r²SCAN run on ordered TiSi0.75Ge0.25 [P2/m, no. 10], +1% biaxial strain in the (001) plane finished: density of states within about 0.2 eV of the Fermi energy = 0.501 states/eV per atom